First-principles data

According to vdW-DF2, O2 on H-covered Ru(0001) (θ_H = 1 ML, fcc hollows) (adsorbed as the whole molecule, 0.99 per square nanometre) (remark: at best metastable, as a reacted form is lower in r2SCAN+rVV10; a bond of the surface opens) has a shortest O-Ru bond length between adsorbate and surface of 2.07 Å.
At the RPBE level, atomic O adsorbed on bare RuAl(110) (coverage 1.00 per nm²) shows a shortest O-Ru bond length between adsorbate and surface of 2.04 Å.